Calculated properties

Compound  Case  Functional  Remark  Quadrupole coupling C_Q of ¹⁷O [MHz]
amorphous InGaZnO₄ with a low mass density of 5.24 g cm⁻³  O atom (bonded to 2 In and 1 Zn; 3.55 Å from the defect) at interstitial H (charge -1; as a hydroxyl; nearest metals Ga at 2.5 Å, Zn at 2.5 Å, In at 2.7 Å, Zn at 3.0 Å and In at 3.1 Å)  LAK on r2SCAN geometries  such values missed their lab check; a learned potential made the glass; it may ionize in a larger cell; metals trap two of the electrons, and in HSE06 such forms are almost never as stable as charge +1; includes a lasting rearrangement of the glass  5.35